| crystal | symmetry | system | theory | result |
|---|---|---|---|---|
| Ta4WC2N3 | #156 | - | SevenNet-0 (machine-learned potential) | elastic modulus C44 77.95 GPa; Poisson's ratio (Voigt–Reuss–Hill average) 0.321; longitudinal acoustic velocity (polycrystalline average) 5.381 km s⁻¹; polycrystalline shear wave velocity 2.763 km s⁻¹; θ_D^el 413.1 K |
| CuAl2-type AgIn2 | - | -1% biaxial strain parallel to (001) | r2SCAN meta-GGA | density of electronic states g(E) within roughly 0.2 eV on either side of the Fermi level 0.368 states/eV per atom; average in-plane stress (tensile positive) -1.147 GPa |
| K2BaPtO4 | #119 | - | HSE03 | lowest optical phonon frequency at Γ (imaginary shown as negative) 60.14 cm-1 |
| ZnGaAsS | #160 | under biaxial strain of +2.25% in the (0001) plane, other dimensions fixed | r2SCAN meta-GGA | strain-induced change in total energy 11.30 meV per atom; average in-plane stress (tensile positive) 3.747 GPa |
| ordered Cd0.25Zn0.75S0.75Se0.25 | #160 | - | PET-OMat-S+D3(BJ) (machine-learned potential) | shear modulus (VRH average) 26.65 GPa; E_Hill 70.70 GPa; elastic modulus C11 111.4 GPa; elastic modulus C12 51.28 GPa; elastic modulus C13 41.78 GPa; elastic modulus C33 117.5 GPa |
| ScAlPAs | R3m | - | r2SCAN+D3(BJ)-ATM | lowest optical phonon frequency at Γ (imaginary shown as negative) 30.74 cm-1; direction-averaged optical dielectric constant 8.124; long-wavelength refractive index n_∞ averaged over polarisation directions 2.850 |
| KAg3TiSe4 | #215 | - | PBEsol+SOC | m_e* 0.42 mₑ |
| In6NP2As3 | #156 | - | PET-OMAD-S (machine-learned potential) | K_0 63 GPa |